Computed values

InGaZnO₄ [R3m], neutral Hᵢ, 28-atom cell, from the pure elements; PBEsol; E_form: 0.94 eV